DFT results

When AgNaF$_{2}$ (R$\bar{3}$m) is calculated with DFT-r2SCAN (remark: doubtful), the hole conductivity effective mass (directional harmonic mean) is 1.455 m₀.
When IrCdLiH$_{6}$ (F$\bar{4}$3m) is calculated with BLYP+D3(BJ)+SOC, the hole conductivity effective mass (directional harmonic mean) is 1.140 m₀, the polycrystalline shear modulus in the Voigt-Reuss-Hill approximation is 24.58 GPa, the Young's modulus (Voigt–Reuss–Hill average) is 65.85 GPa, the second-order elastic constant C$_{11}$ is 101.3 GPa and the second-order elastic constant C$_{12}$ is 51.77 GPa.
We ran r²SCAN+D3(BJ) on NbLu$_{2}$KO$_{6}$ (C2/m) and found that its computed E$_{gap}$ is 3.85 eV.
We ran DFT (LDA) on PdRu$_{4}$Si$_{5}$ (P4/mmm) (remark: doubtful: it includes the strain energy of another functional's geometry) and found that its enthalpy of formation is -0.59 eV/atom.
We ran DFT-PBEsol on BiAuSr (P$\bar{6}$m2) and found that its enthalpy of formation is -0.69 eV/atom.
When IrTiGe (F$\bar{4}$3m) is calculated with DFT (LDA), the density of states N(E) averaged over approximately E$_{F}$ ± 0.2 eV is 1.489 states/eV per atom and the Fermi velocity averaged over the Fermi surface is 2.266 10⁵ m/s.
We ran DFT-PBEsol on Li2CaOSe (P4/mmm) and found that its enthalpy of formation is -1.93 eV/atom.
We ran DFT-HSE06 on SrAgPtSi2 (I-4m2) and found that its enthalpy of formation is -0.56 eV/atom.
When AlCuNiZr (F$\bar{4}$3m) is calculated with rSCAN (remark: doubtful: it includes the strain energy of another functional's geometry), the enthalpy of formation is -0.52 eV/atom.
We ran DFT-HSE06 on MgBaAsBr (P4/nmm) ((110) plane strained biaxially by -1%) and found that its computed E$_{gap}$ is 1.79 eV.
When Mo$_{3}$TaTi$_{2}$ (Cmmm) is calculated with DFT-r2SCAN, the a-axis length is 4.526 Å, the length of lattice vector b is 13.38 Å, the unit-cell parameter c is 3.179 Å, the ρ$_{calc}$ is 9.735 g/cm³ and the average nearest-neighbour interatomic distance is 2.722 Å.
We ran DFT-PBEsol on CoRuMoW (Pmm2) and found that its enthalpy of formation is 0.07 eV/atom.
When Al$_{4}$NbTa (F$\bar{4}$3m) is calculated with DFT-PBEsol, the enthalpy of formation is -0.21 eV/atom.
When ω-titanium is calculated with DFT (LDA) (remark: without LO-TO splitting), the top zone-centre optical mode is 227 cm^-1.
When RuZrN (P4/nmm) is calculated with SCAN, the density of states N(E) averaged over approximately E$_{F}$ ± 0.2 eV is 0.581 states/eV per atom.
We ran DFT-PBEsol on ZnNbTi (Imm2) (in the TiNbAl lattice) and found that its electrical resistivity at 300 K is 31.0 micro-ohm cm.